DFT results

Formula, Symmetry, System, Theory, Remark, Result
AuAl2, Fm-3m, Fe on Al's site, RPBE on r2SCAN geometries, not checked against measurements, heat of solution of iron (references: bulk Fe and bulk Al) 1.48 eV
a-MgSiO3, -, "one Ne atom, guest in the most stable position of one cell, its centre 2.33 Å from the nearest atom of the empty glass, nearest guest–host pair Ne–O at 2.54 Å", rev-vdW-DF2 on r2SCAN+rVV10 geometries, not checked against measurements; a learned potential made the glass, "insertion energy (from the gas phase, negative when bound) 0.25 eV"
an extra Co atom in amorphous Zr2Al2O7, -, "charge +3, Fermi level at mid-gap, mean over cells' lowest sites", PBEsol on r2SCAN geometries, not checked against measurements; a learned potential made the glass, solution energy relative to bulk Co 2.47 eV; solution energy with a gas-phase Co atom as reference -3.35 eV
TiN (titanium nitride), Fm-3m, In interstitial defect, optB86b-vdW on r2SCAN geometries, not checked against measurements; it pushes an atom of Ti off its site, solution energy of In relative to bulk In 14.38 eV
single Rh impurity atom in a bond-switched amorphous SiO2 network at ordinary density, -, "net charge -1, Fermi energy at midgap, cell average over ground-state sites", r2SCAN meta-GGA, not checked against measurements; the glass is a bond-switching model, solution energy relative to bulk Rh 5.20 eV; solution energy with a gas-phase Rh atom as reference -0.20 eV
RuAl (ruthenium aluminide), Pm-3m, "Zr on the Ru site, Δμi ≤ 0 and vacancy E_f ≥ 0 as the only bounds on the rich limits, no limits from other compounds", optB86b-vdW on r2SCAN geometries, not checked against measurements, dissolution energy of Zr from bulk Zr (Ru-rich) 0.40 eV; dissolution energy of Zr from bulk Zr (Al-rich) -0.86 eV
an extra Na atom in amorphous Ni55W45, -, "relaxed from the largest voids, mean over sites", RPBE on r2SCAN geometries, not checked against measurements; a learned potential made the glass, solution energy relative to bulk Na 2.79 eV; saddle-point solution energy of the lowest-barrier hop vs. bulk Na 4.46 eV
Ni2Al3, P-3m1, Hf on the Ni site, PBEsol on r2SCAN geometries, not checked against measurements; may not be converged with the cell's size, heat of solution of hafnium (references: bulk Hf and bulk Ni) 3.95 eV
W2C (ditungsten carbide), P-31m, Sn on the W site, PBEsol on r2SCAN geometries, not checked against measurements, heat of solution of tin (references: bulk Sn and bulk W) 3.37 eV
single Pt atom inserted into an amorphous SiCN:H network with 39 at.% H, -, "net charge -1, Fermi energy at midgap, cell average over ground-state sites", DD-PBE0 on r2SCAN geometries, not checked against measurements; the glass is a bond-switching model, solution energy with a gas-phase Pt atom as reference -2.94 eV
"interstitial metal atom, W, in organosilicate low-k dielectric (SiCOH) with [CH3]/[Si] = 2/3", -, "charge 0 e, most stable site in each amorphous cell, cell-averaged", PBEsol on r2SCAN geometries, not checked against measurements; the glass is a bond-switching model; this method may prefer other sites, solution energy relative to bulk W 5.17 eV; solution energy with a gas-phase W atom as reference -3.97 eV
niobium interstitial in amorphous Ti35Al15N50, -, "inserted into the largest voids, then relaxed, average over sites", PBEsol on r2SCAN geometries, "not checked against measurements; a learned potential made the glass; an estimate, as the glass settled further at some sites", solution energy relative to bulk Nb -0.19 eV
single Mn atom inserted into an amorphous SiCN:H network with 39 at.% H, -, "net charge +2, Fermi energy at midgap, cell average over ground-state sites", PBEsol on r2SCAN geometries, not checked against measurements; the glass is a bond-switching model; the glass settled further in some cells, solution energy relative to bulk Mn 3.58 eV; solution energy with a gas-phase Mn atom as reference -0.97 eV
amorphous SiO2 structure of typical density obtained via bond-switching moves, -, "one NO molecule, guest in the most stable position of one cell, its centre 2.8 Å from the nearest atom of the empty glass, nearest guest–host pair N–O at 2.82 Å", PBE0-D3(BJ) on r2SCAN+rVV10 geometries, not checked against measurements; the glass is a bond-switching model; the search can miss sites where the gas takes an electron or reacts, "insertion energy (from the gas phase, negative when bound) -0.26 eV"
a-Ga2O3, -, "one Ne atom, guest in the most stable position of one cell, its centre 2.45 Å from the nearest atom of the empty glass, nearest guest–host pair Ne–O at 2.57 Å", PBE0-D3(BJ) on r2SCAN+rVV10 geometries, not checked against measurements; a learned potential made the glass, "insertion energy (from the gas phase, negative when bound) 0.21 eV"
HfC (hafnium carbide), Fm-3m, "Li on the Hf site, Δμi ≤ 0 and vacancy E_f ≥ 0 as the only bounds on the rich limits, no limits from other compounds", optB86b-vdW on r2SCAN geometries, not checked against measurements, dissolution energy of Li from bulk Li (Hf-rich) 5.43 eV; dissolution energy of Li from bulk Li (C-rich) 4.02 eV
Ta2N, P-31m, "S trapped at a vacancy of Ta, S next to 5 Ta and 1 N, host N displaced off the lattice sites, including the vacancy's formation, S taken from H2S with release of H2, removed Ta referred to the pure element", RPBE on rescaled r2SCAN geometries, not checked against measurements, solution energy without ZPE correction 2.62 eV; dissolution energy with r2SCAN zero-point correction 2.56 eV
NbAl3 (niobium trialuminide), I4/mmm, "Sn on the Al site, lowest-energy inequivalent site", optB86b-vdW on r2SCAN geometries, not checked against measurements, heat of solution of tin (references: bulk Sn and bulk Al) 0.85 eV
cobalt interstitial in amorphous MgAl2O4, -, "net charge +2, Fermi energy at midgap, cell average over ground-state sites", r2SCAN+rVV10 on r2SCAN geometries, not checked against measurements; a learned potential made the glass, solution energy relative to bulk Co 1.73 eV; solution energy with a gas-phase Co atom as reference -3.17 eV
TiC (titanium carbide), Fm-3m, Ge on the Ti site, RPBE on r2SCAN geometries, not checked against measurements, heat of solution of germanium (references: bulk Ge and bulk Ti) 5.93 eV
zinc interstitial in amorphous La2O3, -, "net charge +2, Fermi energy at midgap, cell average over ground-state sites", r2SCAN meta-GGA, not checked against measurements; a learned potential made the glass; the glass settled further in some cells, solution energy relative to bulk Zn -0.35 eV; solution energy with a gas-phase Zn atom as reference -1.82 eV
TiTaN2, I41/amd, "Pt on Ti's site, an ordered alloy", RPBE on r2SCAN geometries, not checked against measurements, heat of solution of platinum (references: bulk Pt and bulk Ti) 5.66 eV
TiAlN2, I41/amd, "Br interstitial defect, most stable, Br-for-N kick-out, Br surrounded by 3 Al + 3 Ti + 8 N, host N relaxed off lattice sites, μ_Br from HBr with loss of H2", r2SCAN meta-GGA, "not checked against measurements; the small cell strains the interstitial, raising its energy", solution energy without ZPE correction 10.55 eV; ZPE-corrected solution energy 10.57 eV
Ni3Si, Pm-3m, "Li on Ni's site, rich limits set by the pure elements or spontaneous vacancies, ignoring other compounds", RPBE on r2SCAN geometries, not checked against measurements, dissolution energy of Li from bulk Li (Ni-rich) 0.27 eV; dissolution energy of Li from bulk Li (Si-rich) -0.29 eV